Simulation summary

Crystal & Case & Theory & Remark & Result & measured \\
\hline
PdCu$_3$(111) (Pm$\bar{3}$m)/MoSe$_2$(0001) (P6$_3$/mmc) Schottky contact & - & r2SCAN+rVV10 with HSE06 band edges & this method failed a lab check: a barrier's change between two metals on one substrate & n-type Schottky barrier height 0.56 eV; p-type Schottky barrier height 0.84 eV & - \\
NiSi contact to Si(001), with interfacial Sr & - & r2SCAN with HSE06 band edges & this method failed its lab check & n-type Schottky barrier height 0.39 eV; p-type Schottky barrier height 0.73 eV & - \\
Co$_2$Si(001) (Pnma)/CuAlO$_2$(11$\bar{2}$0) (P6$_3$/mmc) interface & - & r2SCAN+rVV10 & - & minimum interfacial distance 1.93 Å; interface dipole potential step ΔV 0.69 eV & - \\
ZrGe(001) (Pnma)/GeSe(100) (Pnma) Schottky contact & - & r2SCAN+rVV10 with HSE06 band edges & this method failed a lab check: a barrier's change between two metals on one substrate & n-type Schottky barrier height 0.37 eV; p-type Schottky barrier height 0.97 eV & - \\
MgS/In$_{0.375}$Ga$_{0.625}$As$_{0.25}$P$_{0.75}$ heterojunction, (110) orientation, at the in-plane lattice constant of GaAs & - & HSE06+SOC & - & valence band offset E$_v$(MgS) − E$_v$(In$_{0.375}$Ga$_{0.625}$As$_{0.25}$P$_{0.75}$) -2.307 eV; computed E$_g$(MgS) 4.532 eV; computed E$_g$(In$_{0.375}$Ga$_{0.625}$As$_{0.25}$P$_{0.75}$) 1.703 eV & - \\
Ti$_9$Se$_2$(010) (Pbam)/Zr$_3$N$_4$(100) (Pnma) interface & - & r2SCAN+rVV10 & this method failed a lab check: work of separation & work of interfacial separation 2.32 J m⁻² & - \\
Ga$_2$O$_3$(100) (C2/m)/Si(100) (Fd$\bar{3}$m) interface & - & HSE06 & this method missed its lab check & valence band offset E$_v$(Ga$_2$O$_3$) − E$_v$(Si) -3.17 eV; conduction band offset E$_c$(Ga$_2$O$_3$) − E$_c$(Si) -0.12 eV & the interface of Si with Ga2O3 (amorphous): valence band offset = 3.5 eV (Si's edge is the higher, amorphous Ga2O3, by PLD, XPS Kraut method), conduction band offset = 0.2 eV (Ga2O3's edge is the higher, amorphous Ga2O3, by PLD, XPS Kraut method) \\
baddeleyite-type ZrO$_2$(111)/Pt(111) interface & - & r2SCAN+rVV10 with HSE06 band edges & - & n-type Schottky barrier height 2.12 eV & - \\
a-Al$_{0.8}$Zn$_{0.2}$O$_{1.4}$–WS$_2$ monolayer interface & - & dielectric-dependent PBE0 & a learned potential made the glass; this method failed its lab check & computed band-gap energy of the gate insulator 6.452 eV & - \\
a-SiO$_2$/largely crystalline HfO$_2$ with a dipole layer of Hg oxide dosed at 3.6×10¹⁴ cations cm⁻² & - & r2SCAN & a learned potential made the glass; this method failed its lab check & shift in threshold voltage -0.625 V; additional thickness 1.334 Å; per-cation energy referenced to the corresponding crystalline oxide -0.115 eV & - \\
beryllium occupying Ge or Si lattice sites at the interface of Si$_{0.5}$Ge$_{0.5}$ on (001)-oriented silicon & 1.69×10¹⁴ per cm² & r2SCAN & the alloy is an ordered stand-in & interfacial segregation energy (Si bulk reference) -0.54 eV; impurity segregation energy (interface minus bulk Si$_{0.5}$Ge$_{0.5}$) 0.10 eV; dopant energy difference (Si$_{0.5}$Ge$_{0.5}$ interior minus Si interior) -0.64 eV & - \\
WB(112) (I4$_1$/amd)/Sr$_2$TiO$_4$(001) (I4/mmm) interface & - & r2SCAN+rVV10 & this method failed a lab check: work of separation & work of interfacial separation 1.22 J m⁻² & - \\
AlInAs$_2$(100) (P$\bar{4}$m2) [zincblende (110)]/Ba$_3$V$_2$O$_8$(0001) (R$\bar{3}$m) interface & - & r2SCAN+rVV10 & - & work of interfacial separation 0.24 J m⁻²; minimum interfacial distance 3.45 Å; interface dipole potential step ΔV 0.51 eV & - \\
crystalline Hf$_3$WC$_4$/a-HfSiO$_4$ gate stack, interfacial oxygen 7 nm⁻² & - & r2SCAN & a learned potential made the glass & separated-electrode WF 4.925 eV & - \\
Sb$_2$Te$_3$(0001) (R$\bar{3}$m)/MnS(100) (Fm$\bar{3}$m) interface & - & r2SCAN+rVV10 & - & work of interfacial separation 0.40 J m⁻²; minimum interfacial distance 3.29 Å; interface dipole potential step ΔV -0.18 eV & - \\
SrF$_2$(111) (Fm$\bar{3}$m)/WN(10$\bar{1}$0) (P$\bar{6}$m2) interface & - & r2SCAN+rVV10 & this method missed its lab check & optical dielectric constant of the film along the surface normal 2.18 & - \\